First-principles data

| Formula | Symmetry | System | Theory | Frequency ω at which the normalized cumulative κL reaches 50% [cm⁻¹] | Frequency ω at which the normalized cumulative κL reaches 90% [cm⁻¹] |
|---|---|---|---|---|---|
| Cr2TiO4 | I4_1/amd, No. 141 | T = 300 K | r²SCAN+U | 93 | 248 |
| strontium thiogallate | Cccm, No. 66 | T = 600 K | r²SCAN | 51 | 158 |
| germanium monoxide | Pca2_1, No. 29 | T = 600 K | r²SCAN+rVV10 | 48 | 104 |
| AgNiPd2O6 | C2/m, No. 12 | T = 300 K | r²SCAN+U | 121 | 268 |
| BaLaCuS3 | Pnma, No. 62 | T = 600 K | r²SCAN+rVV10 | 44 | 111 |
| InIrO4 | P2/c, No. 13 | T = 600 K | r²SCAN | 68 | 172 |
| Ca2LuRuO6 | P21/c | at 600 K | r²SCAN | 57 | 201 |
| TiMnPtAl | F-43m, No. 216 | T = 600 K | r²SCAN | 77 | 271 |
| β-chromium phosphate | - | T = 300 K | r²SCAN+U | 111 | 257 |
| Ca2AuAs | Fm-3m, No. 225 | T = 300 K | r²SCAN | 92 | 183 |
| Ba2NdAlO5 | P21 | at 300 K | r²SCAN | 69 | 437 |
| calcium zinc oxysulfide | Cmc2_1, No. 36 | T = 300 K | r²SCAN | 58 | 165 |
| ZnNiCoF6 | P-31c, No. 163 | T = 300 K | r²SCAN+U | 68 | 189 |
| YMnTeO6 | C2/c, No. 15 | T = 300 K | r²SCAN+U | 74 | 178 |
| ordered Hf0.75Zr0.25O2 | P1, No. 1 | T = 300 K | r²SCAN | 66 | 242 |
| ordered In0.5Ga1.5O3 | P-1, No. 2 | T = 300 K | r²SCAN | 63 | 179 |
| VIr3 | Pm-3m, No. 221 | T = 300 K | r²SCAN | 124 | 199 |
| Ba4Nb2TeO12 | R3m | at 300 K | r²SCAN | 54 | 179 |
| V2O5 | C2/m | at 300 K | r²SCAN+rVV10 | 77 | 366 |
| La3AgGeS7 | P6_3, No. 173 | T = 300 K | r²SCAN | 43 | 87 |
| AgS2 | C2/m, No. 12 | T = 300 K | r²SCAN+rVV10 | 46 | 82 |
| Ca6ZrSe8 | Fm-3m, No. 225 | T = 600 K | r²SCAN+rVV10 | 55 | 143 |
| La2NI3 | C2/m, No. 12 | T = 300 K | r²SCAN+rVV10 | 35 | 103 |
| manganese selenate | Pnma, No. 62 | T = 300 K | r²SCAN+U | 57 | 209 |